Within PBEsol, GaVO4 in Pnc2 is found to have an arithmetic mean of the Voigt and Reuss shear moduli of 65.62 GPa, a modulus of elasticity (Hill average) of 176.7 GPa, a Poisson's ratio (Voigt–Reuss–Hill average) of 0.346, a polycrystalline longitudinal sound velocity of 7.295 km s⁻¹ and a polycrystalline shear wave velocity of 3.538 km s⁻¹.